First-principles data

[PBE+D3(BJ)] Al₂TeSe in R3m, no. 160, atomically thin sheet, 3L (remark: doubtful): ionization energy = 5.29 eV
[PBEsol] FeF₂(001) surface in P4₂/mnm, no. 136, 5.6 Å thick film (remark: not the ground state): ionization energy = 4.43 eV
[HSE06+D3(BJ)] Ga₃AlAs₄(112̄0) surface in P3m1, no. 156, 6.0 Å thick film: ionization energy = 5.76 eV
[MS2] InAs, (110) film, about 9 Å thick, with Sb for the outermost As: ionization energy = 4.57 eV
[PBEsol] Ge₃Si(101̄0) surface in P6₃mc, no. 186, H-passivated thin film, t = 3.4 Å: ionization energy = 4.85 eV
[r2SCAN] O'3-NaNiO₂(100) surface, 5.0 Å thick film: ionization energy = 6.41 eV
[PBEsol] MgCdZn₂O₄(010) surface in Amm2, no. 38, 7.9 Å thick film: ionization energy = 5.61 eV
[PBE0@PBE] Ta₂O₅(010) surface in Cmmm, no. 65, 12.9 Å thick film: ionization energy = 7.18 eV
[LDA] GaB₂N₂As(010) surface in Cm, no. 8, 6.0 Å thick film (remark: doubtful: the cells may differ in a second way, such as a distortion that only some of them made, so their differences needn't come from the stated change): ionization energy = 5.52 eV
[rev-vdW-DF2] hexagonal GaTe, atomically thin sheet, 1L: ionization energy = 5.51 eV; vs experimental value: GaTe (C2/m): ionisation energy = 4.95 eV
[PBEsol] beta-cristobalite SiO₂(110) surface in I4̄2d, no. 122, 10.6 Å thick film: ionization energy = 8.17 eV; vs experimental value: SiO2 (amorphous): ionisation energy = 9.4 eV
[rVV10] Bi₂Sb₂SeTe₅ in Pm, no. 6, atomically thin sheet, 1L (remark: doubtful): ionization energy = 5.25 eV
[HSE03] YNbO₄(100) surface in P2₁, no. 4, 15.3 Å thick film: ionization energy = 7.71 eV
[HSE06@PBE] MgZn₃S₂Se₂(112̄0) surface in P3m1, no. 156, 7.8 Å thick film: ionization energy = 6.66 eV
[PBE+D2] 3R-MoTe₂, atomically thin sheet, 1L: ionization energy = 4.81 eV; vs experimental value: MoTe2 (P63/mmc): ionisation energy = 4.9 eV ((0001) face, photoemission)
[HSE06@PBE] AlBN₂(010) surface in Cm, no. 8, 6.7 Å thick film: ionization energy = 5.74 eV